Calculated properties

crystal & symmetry & system & theory & mean distance from O to 2 Al neighbours (for the defect's O, 64-site cell, one k-point) [Å] \\
\hline
zinc-blende AlAs & F-43m & O on As's site, charge -1, Cs symmetry & PBEsol at r2SCAN's lattice & 1.853 \\